Computed values

When the reaction Co(tmeda)Cl2* → CoCl2* + tmeda* on Si-terminated CoSi2(111) precovered with 2.7 N(CH3)2 per nm² (1.49 nm² cell, tmeda: tetramethylethylenediamine) is calculated with RPBE//rev-vdW-DF2 (remark: DFT didn't follow the whole path; further bonds break past the saddle; the top lies below the separated reactants or products), the ETS − E(gas-phase reactant) is 0.86 eV.
When an O atom (of a hydroxyl; neighbours Ga at 1.91 Å (which has 5 O), Ga at 1.91 Å (6 O); H at 0.971 Å; 0.97 Å from the defect) at interstitial H (charge +1; as a hydroxyl; nearest metals Ga at 2.3 Å, Ga at 2.4 Å, Ga at 2.7 Å, Ga at 2.9 Å and Ga at 3.1 Å) in amorphous oxide of Ga and Zn in the atomic ratio 5:1 (1 eV broadening, energy scale calibrated to ZnO's measured peak) is calculated with r2SCAN with half a core hole (remark: such values missed their lab check; a learned potential made the glass), the oxygen K-edge XAS onset (0.25 Mb cross-section threshold) is 534.84 eV, the center of gravity of the O K-edge absorption from 528 to 548 eV is 540.78 eV, the O K-edge XANES peak energy (peak 1 of 2) is 537.4 eV and the photon energy of O K-edge absorption peak 2 of 2 is 541.0 eV.